Simulation summary

[HSE] monoclinic As2Te12Cl4 in C2: calculated band gap = 1.16 eV
[HSE] monoclinic CaBe2AsP in P2/m: calculated band gap = 1.19 eV